Simulation summary

According to WC, the (10-11) facet of rhombohedral Ir (iridium) [R-3m] (slab thickness = 11.7 Å) (remark: doubtful: it includes the strain energy of another functional's geometry) has a surface energy of 2.75 J/m2.
At the DFT-r2SCAN level, B2 HfRu(110) surface (slab thickness = 18.1 Å) shows a surface energy of 2.57 J/m2.
At the DFT-PBEsol level, rhombohedral Sr2NiCu(11-20) surface [R3m] (slab thickness = 6.2 Å) shows a surface energy of 0.76 J/m2.
At the DFT-HSE06 level, the (110) surface of MoRh [P4/mmm] (11.5 Å film) (remark: doubtful: it includes the strain energy of another functional's geometry) shows a surface energy of 3.13 J/m2.
According to DFT-PBEsol, tetragonal Y2Pt2Sn(100) surface [P4/mbm] (slab thickness = 11.4 Å) has a surface energy of 1.50 J/m2.
According to DFT-PBEsol, rhombohedral WCo(10-10) surface [R-3m] (slab thickness = 4.6 Å) has a surface energy of 2.79 J/m2.
According to DFT-HSE06, hexagonal ordered Hf0.5Ti0.5N(11-20) surface [P63/mmc] (slab thickness = 4.6 Å) (remark: doubtful: it includes the strain energy of another functional's geometry) has a surface energy of 2.74 J/m2.
According to DFT-r2SCAN, trigonal La3N2S(11-20) surface [P-3m1] (slab thickness = 3.8 Å) has a surface energy of 0.79 J/m2.